[LMBJ] monoclinic K3Bi3TeS2Se3 (Cm, no. 8) (remark: doubtful): direction-averaged hole mass m_h (harmonic mean) = 1.391 m₀
[SevenNet-0 (machine-learned potential)] monoclinic MgMn5SSe5 (Cm, no. 8) (remark: not the ground state; without LO-TO splitting): maximum zone-center phonon frequency (no LO-TO splitting) = 218 1/cm